Simulation summary

A (100)-oriented surface of tetragonal intermetallic HfPd5Cu2 (space group I4/mmm) (4.0 Å film) was studied in DFT-r2SCAN, where its electronic density of states near the Fermi level (within about 0.2 eV) equals 0.210 states/eV per atom.
The (001) surface of WInO4 (space group P21/c) (8.0 Å film) was studied in DFT-HSE06, where its electronic density of states near the Fermi level (within about 0.2 eV) equals 0.196 states/eV per atom.
Within DFT-PBEsol, a (100)-oriented film of calcium gold silicide CaAu2Si2 (about 11 Å thick, with Ag for the outermost Au) is found to have an electronic density of states near the Fermi level (within about 0.2 eV) of 0.395 states/eV per atom.
A (101)-oriented film of intermetallic Ti3Mo2Zn (about 9 Å thick ({310} on the underlying cubic axes), with V for the outermost Ti) was studied in DFT-r2SCAN, where its electronic density of states near the Fermi level (within about 0.2 eV) equals 1.015 states/eV per atom.
rhombohedral intermetallic PtCu6 (space group R-3m) was studied in DFT-HSE06, where its electronic density of states near the Fermi level (within about 0.2 eV) equals 0.227 states/eV per atom.
A (11-20)-oriented surface of rhombohedral hafnium carbide Hf3C2 (space group R-3m) (4.9 Å film) was studied in DFT-r2SCAN, where its electronic density of states near the Fermi level (within about 0.2 eV) equals 0.579 states/eV per atom.
Ti3AlO (space group Cmcm) was studied in DFT (LDA), where its electronic density of states near the Fermi level (within about 0.2 eV) equals 0.610 states/eV per atom.
Within DFT-r2SCAN, monoclinic intermetallic MgZnGa (space group C2/m) is found to have an electronic density of states near the Fermi level (within about 0.2 eV) of 0.271 states/eV per atom.
Within DFT-r2SCAN, a (110)-oriented surface of monoclinic hafnium titanium molybdenum nitride HfTi4MoN6 (space group C2/m) (8.6 Å film) is found to have an electronic density of states near the Fermi level (within about 0.2 eV) of 0.443 states/eV per atom.
Within DFT-r2SCAN, a (11-20)-oriented surface of rhombohedral intermetallic CoPt2Ni2 (space group R3m) (5.3 Å film) is found to have an electronic density of states near the Fermi level (within about 0.2 eV) of 0.709 states/eV per atom, a spin polarisation of the electronic states near the Fermi level of -38.59 % and a max. atomic spin moment ms of 2.203 μ_B.
Within DFT-r2SCAN, a (10-10)-oriented surface of trigonal intermetallic IrPt2 (space group P-3m1) (12.0 Å film) is found to have an electronic density of states near the Fermi level (within about 0.2 eV) of 1.438 states/eV per atom.
Within OFR2, the (110) surface of TiNb3 (space group Fm-3m) (18.4 Å film) (remark: doubtful) is found to have an electronic density of states near the Fermi level (within about 0.2 eV) of 1.728 states/eV per atom.
Within DFT-HSE06, a (001)-oriented surface of monoclinic vanadium boride VB3 (space group C2/m) (5.5 Å film) is found to have an electronic density of states near the Fermi level (within about 0.2 eV) of 0.132 states/eV per atom.
Within DFT (LDA), hexagonal yttrium gold silicide YAuSi (space group P6_3mc) is found to have an electronic density of states near the Fermi level (within about 0.2 eV) of 0.440 states/eV per atom.
Within DFT-PBEsol, a (10-10)-oriented surface of trigonal magnesium yttrium nickel silicide MgYNi2Si2 (space group P-3m1) (17.4 Å film) is found to have an electronic density of states near the Fermi level (within about 0.2 eV) of 0.584 states/eV per atom.
A (10-10)-oriented surface of hexagonal cobalt nickel arsenide CoNiAs (space group P-62m) (20.8 Å film) was studied in DFT-PBEsol, where its electronic density of states near the Fermi level (within about 0.2 eV) equals 0.835 states/eV per atom.
A (0001)-oriented surface of rhombohedral intermetallic Ir3Al4 (space group R-3m) (6.7 Å film) was studied in DFT-HSE06, where its electronic density of states near the Fermi level (within about 0.2 eV) equals 0.363 states/eV per atom.
monoclinic intermetallic Sr3Au2Ga4 (space group C2/m) was studied in HSEsol, where its electronic density of states near the Fermi level (within about 0.2 eV) equals 0.420 states/eV per atom.
A (110)-oriented surface of tetragonal intermetallic MgTaRh2 (space group P4/mmm) (10.7 Å film) was studied in DFT-HSE06, where its electronic density of states near the Fermi level (within about 0.2 eV) equals 0.478 states/eV per atom.
Within optB86b-vdW, rhombohedral CdSnAsSb (space group R3m) is found to have an electronic density of states near the Fermi level (within about 0.2 eV) of 0.083 states/eV per atom.
Within DFT-HSE06, monoclinic intermetallic TaW5 (space group C2/m) is found to have an electronic density of states near the Fermi level (within about 0.2 eV) of 0.272 states/eV per atom.
Within rVV10, a sheet of Ga2S2Te (space group R-3m) (1 layer) is found to have an electronic density of states near the Fermi level (within about 0.2 eV) of 0.295 states/eV per atom.
A (100)-oriented surface of tetragonal intermetallic SrPtAgGa2 (space group P4/nmm) (6.6 Å film) was studied in r2SCAN+SOC (remark: doubtful), where its electronic density of states near the Fermi level (within about 0.2 eV) equals 0.446 states/eV per atom.
Within DFT (LDA), orthorhombic intermetallic Ca2AuGa (space group Amm2) is found to have an electronic density of states near the Fermi level (within about 0.2 eV) of 0.794 states/eV per atom and a mean Fermi speed of 4.260 10⁵ m/s.